DFT results

Calculations on the (010) surface of HfPdSb [#62] (10.9 Å thick) with HSE06 yield a work function of 4.18 eV.

Calculations on Zn-site Al in MnZnTi2O6 [#146] (sublattice concentration 1/4) with PBEsol yield a substitutional energy of -2.28 eV.

Calculations on Rh substituting for Ti in delta′-Ti2N [I41/amd] (1 in 20) with r2SCAN yield a unit-cell parameter a of 4.131 Å, a c-axis length of 8.787 Å, an average bond length at the dopant site (3 nearest neighbors) of 2.124 Å and a relative change in mean atomic volume of -0.619 %.

With PBEsol, we obtain for Na2CdGeO4 [#82] an electron effective mass m* of 0.35 mₑ.

Calculations on Sn2SeSO10 [#5] with MACE-MPA-0 (machine-learned potential) yield a V/N of 14.6 Å³/atom.

With HSE06, we obtain for Au substituting for Cu (site 2 of 3) in Y6CoCu5 [C2/m] (1 in 10) a substitutional energy of -1.22 eV.

With PBEsol, we obtain for HfCoPt2 [#139] (remark: without LO-TO splitting) an ω_max(Γ) of 201 1/cm.

Calculations on the (100) surface of Ba2LaRh [P4/nmm] (10.2 Å film) with HISS+SOC yield a theoretical band-gap energy of 0.00 eV.

Calculations on the (10-10) surface of NbV2 [P63/mmc] (13.1 Å film) with WC yield a work function of 3.63 eV.

With r2SCAN, we obtain for neutral Mn on the Co site (next to 2 Co and 10 Mn) in Mn5Co3 [#65] (supercell of 32 atoms) (remark: doubtful) an average DOS within approximately ±0.4 eV of the Fermi level of 0.954 states/eV per atom, an electron spin polarization in an energy window around E_F of 15.30 %, a net spin magnetisation per cell of 14.37 μB and a largest on-site spin moment of 2.861 μB.

With HSE06, we obtain for the (110) surface of Ta8Ni [#139] (6.7 Å thick) (remark: doubtful: it includes the strain energy of another functional's geometry) a γ_surf of 2.89 J/m².

With PBEsol, we obtain for Au-site Pt in L21 ZrAu2In (sublattice concentration 1/16) an average DOS within approximately ±0.4 eV of the Fermi level of 0.324 states/eV per atom.

Calculations on Cr3Ir [#223] with LDA yield an average DOS within approximately ±0.4 eV of the Fermi level of 1.381 states/eV per atom.

With r2SCAN, we obtain for a neutral Br vacancy in RuBr3 [P63/mcm] (24-atom cell) an average DOS within approximately ±0.4 eV of the Fermi level of 0.715 states/eV per atom.

With HSE06, we obtain for neutral Ni on the Ga site in Zr2PdNiCu2Ga2 [#115] (32-atom cell, chemical potentials of the pure elements) (remark: doubtful: it includes the strain energy of another functional's geometry) a formation energy of 1.68 eV.

Calculations on SrRuNiO6 [#149] with SevenNet-l3i5 (machine-learned potential) yield a G_H of 38.41 GPa, a Young's modulus (Voigt–Reuss–Hill average) of 101.8 GPa, an elastic stiffness c11 of 187.8 GPa, an elastic stiffness c12 of 96.36 GPa, an elastic stiffness c13 of 57.01 GPa and an elastic stiffness c33 of 117.1 GPa.